Calculated properties

[DFT-r2SCAN] In3NP2 (C222): theoretical density = 5.307 g/cc, mean nearest-neighbor separation = 2.332 Å, length of lattice vector a = 5.613 Å, unit-cell parameter b = 16.72 Å, c-axis lattice parameter = 5.606 Å, d_avg (In site to first-shell neighbours) = 2.234 Å